VMoSe4 (P-6m2, No. 187) | r²SCAN+rVV10 | electron effective mass m*: 1.20 m_e
Mn3Si3O10 (C2/c) | r²SCAN+U | electron effective mass m*: 10.00 m_e
α-arsenic triselenide | r²SCAN+rVV10 | electron effective mass m*: 0.84 m_e; vs experiment: As2Se3 (phase not stated): electron mass 0.36 m_e
PbTbCuSe3 (Pnma, No. 62) | r2SCAN | electron effective mass m*: 0.63 m_e